Task: estimate the PBEsol ΔSCF on r²SCAN+rVV10 geometries result for a surface F atom (bonded to Si of the adsorbate; accepting an H bond from N; 0.7 Å above the adsorbate-free surface's top heavy atom) beside reacted SiMe3Cl (split into C3H9FSi (with F from the slab, with no bond to the surface) and Cl (on Ga)) on GaN(10-10), with one F on each top Ga and one H on each top N (at a coverage of 1.01/nm²) (remark: its lab check passed, but had no case like this; other products may be lower).
Answer: BE(F 1s) relative to E_vac of the surface prior to adsorption (single-line experimental calibration) 691.67 eV

Task: estimate the PBEsol ΔSCF on r²SCAN+rVV10 geometries result for an F atom (in C4F6; bonded to C; one of 6 alike) of reacted hexafluorobutadiene (turned into C4H4F6N2 (with H4N2 from the slab, on Si)) on Si(100)-(2×1) with every dimer capped by one NH2 and one H, the NH2 groups aligned on one side of the row (at a coverage of 0.85/nm²) (remark: its lab check passed, but had no case like this; other products may be lower).
Answer: BE(F 1s) relative to E_vac of the surface prior to adsorption (single-line experimental calibration) 690.96 eV

Q: What does HSE06 ΔSCF give for an added F atom (bonded to 1 Si at 1.58 Å; 3.0 Å into the amorphous SiO2 from the interface) at a regular Si-Si bond with added 2 F (charge 0; 1.1 Å into the amorphous SiO2 from the interface) in a stack of SiO2-on-silicon system with (001) substrate orientation (remark: atoms' shifts narrowly missed their lab check; one small model of the interface; atoms move off their sites)?
A: The F 1s peak position in binding energy (zero at the Si VBM, one-point experimental calibration) is 685.87 eV.

Q: What does HSE06 ΔSCF on r²SCAN+rVV10 geometries give for an F atom (bonded to P of the surface; one of 2 alike) of reacted NF3 (split into N (on In and P), 2 × F (on P) and F (on In)) on clean (110) surface of InP (at a coverage of 0.68/nm²) (remark: its lab check passed, but had no case like this; other products may be lower)?
A: The BE(F 1s) relative to E_vac of the surface prior to adsorption (single-line experimental calibration) is 690.87 eV.

Q: What does PBEsol ΔSCF on r²SCAN+rVV10 geometries give for an F atom (bonded to C; one of 6 alike) of intact adsorbed hexafluoroacetylacetone (enol) on pristine Ta(110) (at a coverage of 0.81/nm²) (remark: its lab check passed, but had no case like this)?
A: The E_B(F 1s) (E_F = 0, calibrated to one experimental line) is 687.67 eV.

Q: What does PBEsol ΔSCF on r²SCAN+rVV10 geometries give for an F atom (bonded to Si of the surface; one of 2 alike) of reacted F2 (split into 2 × F (on Si)) on clean Si0.5Ge0.5(100)-p(2×2) with buckled dimers (at a coverage of 0.82/nm²) (remark: one random arrangement of the alloy; other products may be lower)?
A: The BE(F 1s) relative to E_vac of the surface prior to adsorption (single-line experimental calibration) is 690.03 eV.

Task: estimate the PBEsol ΔSCF on r²SCAN+rVV10 geometries result for a surface F atom (bonded to Al, and to Ga of the adsorbate; 0.1 Å below the adsorbate-free surface's top heavy atom; one of 2 alike) beside reacted GaMe3 (split into C2H6Ga (on Al and F) and CH3 (on Al)) on AlN(0001) with 0.75 F per top-layer Al atom (at a coverage of 1.00/nm²) (remark: its lab check passed, but had no case like this; the slab has an unscreened polarization field; the slab's own field lowers the top's lines by roughly 0.55 eV against the substrate's; other products may be lower).
Answer: BE(F 1s) relative to E_vac of the surface prior to adsorption (single-line experimental calibration) 692.11 eV

Q: What does PBEsol ΔSCF on r²SCAN+rVV10 geometries give for an F atom (bonded to C; F-C 1.30 Å; one of 4 alike) of intact adsorbed hexafluorobutadiene on F/a-Al2O3 at 7.2 F atoms nm⁻² (at a coverage of 0.90/nm²) (remark: its lab check passed, but had no case like this; one small patch, and a learned potential made the glass; the surface is metastable, as it has a lower form)?
A: The BE(F 1s) relative to E_vac of the surface prior to adsorption (single-line experimental calibration) is 694.74 eV.

Q: What does r²SCAN ΔSCF on HSE06 geometries give for an added F atom (bonded to 1 Si at 1.61 Å; 0.7 Å into the amorphous SiO2 from the Si0.75Ge0.25/SiO2 interface at the channel's lower face) at a Si dangling bond (backed by two Ge and one Si) with added F (charge 0; at the Si0.75Ge0.25/SiO2 interface at the channel's lower face) in a stack of HfO2/SiO2 on Si0.75Ge0.25(001) strained to Si (remark: atoms' shifts narrowly missed their lab check; one small model of the interface; the alloy is an ordered stand-in)?
A: The F 1s line position on the binding-energy scale (Si0.75Ge0.25 VBM at zero, calibrated to one measured line) is 685.75 eV.

Q: What does r²SCAN ΔSCF on r²SCAN+rVV10 geometries give for an F atom (bonded to Mo, and to Hf of the surface; one of 2 alike) of intact adsorbed MoF6 on aminated monoclinic HfO2(001), with 3.8 bridging NH2 and 3.8 bridging OH per nm² (coverage 0.95 per nm²) (remark: its lab check passed, but had no case like this; the surface is metastable, as it has a lower form; at best metastable, as a reacted form is lower)?
A: The BE(F 1s) relative to E_vac of the surface prior to adsorption (single-line experimental calibration) is 689.30 eV.

Q: What does RPBE ΔSCF on r²SCAN+rVV10 geometries give for an F atom (bonded to Si) of intact adsorbed SiF2 on bare TiSi2 (001) substrate (C54 phase) (at a coverage of 0.64/nm²) (remark: its lab check passed, but had no case like this; the thin slab distorts; the surface is metastable, as it has a lower form; a bond of the surface opens)?
A: The E_B(F 1s) (E_F = 0, calibrated to one experimental line) is 685.90 eV.

Task: estimate the HSE06 ΔSCF on r²SCAN+rVV10 geometries result for an F atom (bonded to 2 Zn of the surface) of reacted XeF2 (split into FXe (on O) and F (on Zn)) on wurtzite ZnO(10-10) face after fluorination to 11.9 F atoms per nm² (at a coverage of 0.75/nm²) (remark: its lab check passed, but had no case like this; the surface is metastable, as it has a lower form; other products may be lower).
Answer: BE(F 1s) relative to E_vac of the surface prior to adsorption (single-line experimental calibration) 690.78 eV

Task: estimate the HSE06 ΔSCF on r²SCAN+rVV10 geometries result for an F atom (bonded to 3 In of the surface) of reacted MoF6 (split into F5MoO (with O from the slab, on In) and F (on In)) on bare (111) surface of cubic bixbyite In2O3 (at a coverage of 0.56/nm²) (remark: its lab check passed, but had no case like this; other products may be lower).
Answer: BE(F 1s) relative to E_vac of the surface prior to adsorption (single-line experimental calibration) 689.53 eV

Task: estimate the PBEsol ΔSCF on r²SCAN+rVV10 geometries result for an F atom (bonded to Ge of the surface) of reacted NF3 (split into F2N (on Ge) and F (on Ge)) on H-terminated Ge(100)-(2×1) (one H per dimer atom) (at a coverage of 0.78/nm²) (remark: other products may be lower).
Answer: BE(F 1s) relative to E_vac of the surface prior to adsorption (single-line experimental calibration) 688.88 eV

Task: estimate the r²SCAN ΔSCF on HSE06 geometries result for an added F atom (bonded to 2 Al at 1.83 to 1.98 Å with an angle of 134°; 0.1 Å into the amorphous Al2O3 from the interface) at an O vacancy with added 2 F (charge 0; 0.5 Å into the amorphous Al2O3 from the interface) in a stack of amorphous Al2O3 on amorphous InGaZnO4 (remark: atoms' shifts narrowly missed their lab check; one small model of the interface; includes a wider rearrangement of the stack; atoms move off their sites).
Answer: core-level F 1s binding energy (on a scale that puts the mean O 1s line of the amorphous Al2O3 at 531 eV, calibrated to one measured line of each element) 685.93 eV

Task: estimate the HSE06 ΔSCF on r²SCAN+rVV10 geometries result for an F atom (in F5Mo; bonded to Mo, and to 2 La of the surface; F-Mo 2.07 Å, F-surface La 2.70 to 2.71 Å) of reacted MoF6 (split into F5MoO (with O from the slab, on La) and F (on La)) on pristine (0001) facet of hexagonal-phase La2O3 (at a coverage of 0.83/nm²) (remark: its lab check passed, but had no case like this; other products may be lower; a little less sure, as it converged slowly).
Answer: BE(F 1s) relative to E_vac of the surface prior to adsorption (single-line experimental calibration) 689.80 eV

Task: estimate the RPBE ΔSCF on r²SCAN+rVV10 geometries result for an F atom (bonded to Ti, and to Mo of the surface; one of 3 alike) of intact adsorbed TiF4 on pristine Mo(110) (at a coverage of 0.89/nm²) (remark: its lab check passed, but had no case like this).
Answer: E_B(F 1s) (E_F = 0, calibrated to one experimental line) 684.37 eV

Q: What does r²SCAN ΔSCF on r²SCAN+rVV10 geometries give for a surface F atom (bonded to Mo of the adsorbate; 0.4 Å above the adsorbate-free surface's top heavy atom) beside reacted MoO2Cl2 (turned into Cl2FMoO2 (with F from the slab, on F and Ti)) on fluorinated anatase TiO2(101), with 5.2 terminal F and 5.2 bridging F per nm² (coverage 0.86 per nm²) (remark: its lab check passed, but had no case like this; other products may be lower)?
A: The BE(F 1s) relative to E_vac of the surface prior to adsorption (single-line experimental calibration) is 691.14 eV.

Task: estimate the PBEsol ΔSCF on r²SCAN+rVV10 geometries result for an F atom (in a molecule with no bond to the surface; bonded to Cl) of intact adsorbed ClF3 on amorphous InGaZnO4 surface at a coverage of 6.9 OH per nm² (at a coverage of 0.86/nm²) (remark: its lab check passed, but had no case like this; one small patch, and a learned potential made the glass; the surface is metastable, as it has a lower form; at best metastable, as a reacted form is lower; less sure, as electrons probably drifted into a level that the hole pulls down).
Answer: BE(F 1s) relative to E_vac of the surface prior to adsorption (single-line experimental calibration) 689.82 eV

Q: What does RPBE ΔSCF on r²SCAN+rVV10 geometries give for an F atom (bonded to C, and to Ta of the surface) of intact adsorbed CHF3 on structurally distorted (100)-oriented cubic TaN with a bare surface (at a coverage of 0.65/nm²) (remark: its lab check passed, but had no case like this; the thin slab distorts; the surface is metastable, as it has a lower form; the slab is probably too thin, so it may be 0.4 eV off)?
A: The E_B(F 1s) (E_F = 0, calibrated to one experimental line) is 688.98 eV.

Task: estimate the r²SCAN ΔSCF on r²SCAN+rVV10 geometries result for an F atom (in F3Si; bonded to Si, and to Ga of the surface) of reacted SiF4 (split into F3Si (on Ga and O) and F (on Ga)) on clean β-Ga2O3(010) slab (at a coverage of 0.73/nm²) (remark: its lab check passed, but had no case like this; the surface is metastable, as it has a lower form; other products may be lower).
Answer: BE(F 1s) relative to E_vac of the surface prior to adsorption (single-line experimental calibration) 693.88 eV